Simulation summary

[rev-vdW-DF2] the reaction MoO(PhEt)* → Mo(PhEt)* + O* on Mo(321) precovered with 13.2 O per nm², 1.67 nm² cell, PhEt: ethylbenzene (remark: this method missed its lab check on clean surfaces' barriers; the layer has a lower arrangement that the search missed; the barrier may be too high, as the path starts above the reactants' lowest state; the clean surface was searched harder than the layer; it binds differently on the clean surface): energy of the transition state less that on the clean surface, both relative to the gas = 2.00 eV